{"formula": "gas-phase dissociation TaCl4(NHMe) → TaCl3(NHMe) + Cl", "xc": "PBE0-D3(BJ)//ωB97X-D3(BJ)", "remark": "not checked against measurements", "bond dissociation energy (BDE) at 0 K [eV]": 3.84}
{"formula": "the gas-phase dissociation AlMe(SH) → Al(SH) + CH3", "xc": "B2GP-PLYP-D3(BJ)//ωB97X-D3(BJ)", "remark": "not checked against measurements", "bond dissociation energy (BDE) at 0 K [eV]": 1.69}
{"formula": "the gas-phase dissociation (SiMe2O)3 → C6H17O3Si3 (SMILES [CH2][Si]1(C)O[Si](C)(C)O[Si](C)(C)O1) + H", "case": "parent molecule: hexamethylcyclotrisiloxane", "xc": "PBE0-D3(BJ)//ωB97X-D3(BJ)", "remark": "not checked against measurements", "bond dissociation energy (BDE) at 0 K [eV]": 4.21}
{"formula": "F atom loss from gaseous C₂F₅COF to form CF₂CF₂CFO", "case": "parent molecule: pentafluoropropionyl fluoride", "xc": "B2GP-PLYP-D3(BJ)//ωB97X-D3(BJ)", "remark": "not checked against measurements", "bond dissociation energy (BDE) at 0 K [eV]": 5.19}
{"formula": "Cl atom loss from gaseous ZrCl(OH)₃ to form Zr(OH)₃", "xc": "CCSD(T)//ωB97X-D3(BJ)", "remark": "not checked against measurements", "bond dissociation energy (BDE) at 0 K [eV]": 5.13}
{"formula": "gas-phase dissociation AlMe2(nPr) → AlMe2 + nPr", "xc": "B2GP-PLYP-D3(BJ)//ωB97X-D3(BJ)", "remark": "not checked against measurements", "bond dissociation energy (BDE) at 0 K [eV]": 3.25}
{"formula": "gas-phase dissociation Hf(OMe)4(NCMe) → Hf(OMe)3(NCMe) + OCH3", "case": "NCMe: acetonitrile", "xc": "r2SCAN-D4//ωB97X-D3(BJ)", "remark": "not checked against measurements", "bond dissociation energy (BDE) at 0 K [eV]": 3.92}
{"formula": "F atom loss from gaseous CF₃SF₅ to form SF₄CF₃", "case": "parent molecule: trifluoromethylsulfur pentafluoride", "xc": "PBE0-D3(BJ)//ωB97X-D3(BJ)", "remark": "not checked against measurements", "bond dissociation energy (BDE) at 0 K [eV]": 4.14}